Calculated properties

Calculations on Mg11 Y1 Zn1 (space group No. 12) with r2SCAN meta-GGA yield a states at the Fermi level per eV per atom of its element (Y 4d) of 1.16 and a states at the Fermi level per eV per atom of its element (Zn 3d) of 0.004. Calculations on Al1 C1 Ce3 (space group No. 221) with r2SCAN meta-GGA yield a magnetisation of 0.23 T and a spin polarisation at Fermi level of 39 %. With r2SCAN meta-GGA, we obtain for Co3 Cu1 Hf4 (space group No. 25) a mean Bader charge (Hf) of 1.39 e, a mean Bader charge (Co) of -1.44 e and a mean Bader charge (Cu) of -1.24 e. With r2SCAN shifted to the HSE06 gap, we obtain for Li3 Mg2 O6 Ru1 (space group No. 12) a refractive index at 589 nm (perpendicular to the ab plane) of 2.14, a refractive index at 589 nm (along a) of 2.25 and a refractive index at 589 nm (along b) of 2.29. Calculations on Bi2 Nb4 Si1 (space group No. 140) with r2SCAN meta-GGA yield a calculated band gap of 0.0 eV. With r2SCAN meta-GGA, we obtain for Cd1 Na2 O6 Pd2 (space group No. 12) a hole mass (along b) of 2.3 m_e, a hole mass (at 14° from [10−1]) of 2.4 m_e and a hole mass (at 10° from [101]) of 8.4 m_e. With r2SCAN meta-GGA, we obtain for Au6 La1 Zn6 (space group No. 71) a permittivity at 633 nm (ε1) of -14 and a permittivity at 633 nm (ε2) of 22. Calculations on Ba1 Ca1 Pt1 Sr2 (space group No. 123) with r2SCAN meta-GGA yield an interband ε2 (0.5 eV) of 32, an interband ε2 (0.75 eV) of 32, an interband ε2 (1 eV) of 29, an interband ε2 (1.25 eV) of 23, an interband ε2 (1.5 eV) of 15 and an interband ε2 (2 eV) of 6.4. Calculations on Cr2VO6 (space group Pbcn) with r2SCAN+U yield a net magnetic moment of 0.6 μB per atom. Calculations on Ga1 Nb2 Zr1 (space group No. 63) with r2SCAN meta-GGA yield a formation energy of -0.4 eV per atom. With r2SCAN meta-GGA, we obtain for Ir2 Ta1 Ti3 (space group No. 123) a colour CIELAB (L*) of 76, a colour CIELAB (a*) of 4, a colour CIELAB (b*) of -2 and a colour CIELAB (C*) of 4. Calculations on S1 Sn3 Y5 (space group No. 193) with r2SCAN meta-GGA yield a unscreened plasma energy of free electrons of 1.62 eV, a least unscreened plasma energy over polarisations of 1.51 eV, a lowest plasmon of 13.96 eV, a sunlight absorbed by an opaque piece of 54 %, a daylight through a 10 nm film of 28 % and a width of hyperbolic range of 0.00 eV.